{"compound": "Zr2B", "space_group": "R3m", "system": "(11-20) surface, 9.5 Å film", "method": "r2SCAN", "remark": "doubtful: the cells may differ in a second way, such as a distortion that only some of them made, so their differences needn't come from the stated change", "vacuum work function [eV]": 3.23}
{"compound": "Au3Pd8", "space_group": "#12", "method": "PBEsol", "mean atomic volume [Å³ per atom]": 15.2}
{"compound": "Ti3Ta2NbRu6", "space_group": "P4mm", "system": "neutral Ta vacancy (next to 8 Ru, 4 Ta and 2 Ti), 24-atom cell", "method": "AM05", "mean density of states in a window of roughly ±0.4 eV centred on EF [states/eV per atom]": 0.452}
{"compound": "Mg2InN", "space_group": "R-3m", "method": "optB88-vdW", "remark": "doubtful", "Fermi velocity averaged over the Fermi surface [10⁵ m/s]": 5.426}
{"compound": "CsSbCl6", "space_group": "R-3", "system": "neutral Cl vacancy, 32-atom cell", "method": "rMS-RPBEl", "total magnetic moment per cell [μB]": 1.004, "largest on-site spin moment [μB]": 0.203}
{"compound": "YKFr2Br6", "space_group": "#225", "method": "PBEsol", "remark": "doubtful", "directionally averaged hole effective mass (harmonic mean) [m₀]": 1.704}
{"compound": "Cd4MgO5", "space_group": "#87", "method": "MACE-MPA-0 (machine-learned potential)", "mean atomic volume [Å³ per atom]": 12.9}
{"compound": "NiCoZr2Si2", "space_group": "#26", "method": "PBEsol", "E_f [eV atom⁻¹]": -0.95}
{"compound": "FeB-type TiSi", "method": "HSE12s+SOC", "mean atomic volume [Å³ per atom]": 14.5}
{"compound": "layered NbLiO2", "system": "vanadium-for-Nb substitution, 1 out of 8", "method": "MS0", "remark": "doubtful: it includes the strain energy of another functional's geometry", "substitution energy E_sub [eV]": 0.12}
{"compound": "SnHgAg2Se2Te2", "space_group": "#5", "system": "Pb-for-Ag substitution, 1 out of 8", "method": "LDA", "remark": "doubtful: it includes the strain energy of another functional's geometry", "substitution energy E_sub [eV]": -0.03}
{"compound": "Zn2Pt3", "system": "(0001)-oriented film, around 11 Å thick, {111} surface in the parent cubic setting, substitutional Ir on the outermost Pt sites", "method": "HSE06", "vacuum work function [eV]": 5.64}
{"compound": "Hg3CdMgTe5", "space_group": "#44", "system": "(010) face, 9.2 Å thick", "method": "HSE06", "ionization energy [eV]": 5.60}
{"compound": "Zn5MgO6", "space_group": "#115", "system": "neutral native O interstitial, 48-site supercell, all Δμ = 0 relative to the elemental phases", "method": "HSE06", "remark": "doubtful: it includes the strain energy of another functional's geometry", "E_f [eV]": 2.07}
{"compound": "In3N2P", "space_group": "#44", "system": "(100) face, 7.4 Å thick", "method": "HSE06", "computed direct band gap [eV]": 1.575}
{"compound": "Ge3Si7C2", "space_group": "#156", "system": "neutral native C interstitial, 36-site supercell, all Δμ = 0 relative to the elemental phases", "method": "PBEsol", "remark": "doubtful: the cells may differ in a second way, such as a distortion that only some of them made, so their differences needn't come from the stated change", "E_f [eV]": 1.17}
{"compound": "HgCd3Se4", "space_group": "#31", "method": "Stillinger-Weber (force field)", "mean atomic volume [Å³ per atom]": 27.8}
{"compound": "Sr2CaCu2", "space_group": "P4/mbm", "system": "neutral B interstitial, 30-atom cell, from the pure elements", "method": "HSE06", "remark": "doubtful: it includes the strain energy of another functional's geometry", "E_f [eV]": 1.45}
{"compound": "SnPb2SeTe2", "space_group": "#1", "system": "neutral Pb-on-Sn antisite (next to 1 Se and 5 Te), 24-site supercell, all Δμ = 0 relative to the elemental phases", "method": "optB88-vdW", "remark": "doubtful: it includes the strain energy of another functional's geometry", "E_f [eV]": -0.16}
{"compound": "RbZn4P3", "space_group": "R-3m", "system": "Te substituting for P (4-fold site), 1 in 12", "method": "PET-OMat-S (machine-learned potential)", "substitution energy E_sub [eV]": 0.14}
{"compound": "Bi3In2Au6Sb", "space_group": "#6", "method": "r2SCAN", "average distance between Bi and its 6 nearest neighbours [angstrom]": 3.009, "average distance between Sb and its 6 nearest neighbours [angstrom]": 2.897}
{"compound": "scheelite WCaO4", "method": "r2SCAN0", "computed width of the largest electronic gap close to EF [eV]": 6.786, "computed occupied-unoccupied gap [eV]": 6.786}
{"compound": "Nb3Te4", "space_group": "#176", "system": "Pb-for-Nb substitution, 1 out of 12", "method": "PBEsol", "mean density of states in a window of roughly ±0.4 eV centred on EF [states/eV per atom]": 0.476}
{"compound": "Ti4Nb2Mo", "system": "(001) film, about 12 Å thick ({11-20} on the underlying hexagonal axes)", "method": "PBEsol", "unit cell dimension a [angstrom]": 2.826, "cell parameter along the b axis [angstrom]": 6.879, "avg. NN distance rNN [angstrom]": 2.620, "thickness excluding van der Waals radii [angstrom]": 10.68}